Calculated properties

SrRhPdGe2 [P4/nmm] | r2SCAN (remark: metallic, and in good metals electrons carry most of the heat) | K/G 2.25 | longitudinal sound velocity 4.61 km s⁻¹ | transverse wave speed c_T 2.44 km s⁻¹ | average acoustic velocity 2.72 km s⁻¹ | Debye temperature θ_D 303 K | minimum lattice thermal conductivity κ_min 0.74 W m-1 K-1
K2TlGaF6 [R-3] | r2SCAN shifted to the HSE06 gap | ordinary refractive index at 589 nm 1.57 | real part of the refractive index for E ∥ c at 589 nm 1.56
PtAu8 [I4/mmm] | r2SCAN | D(E_F) 0.26 per eV per atom
K5InBr6 [C2/m] | r2SCAN+rVV10 | effective hole mass 8° away from the [101] direction 2.8 m_e | effective hole mass 7° away from the [10−1] direction 8.1 m_e | b-axis hole effective mass 21 m_e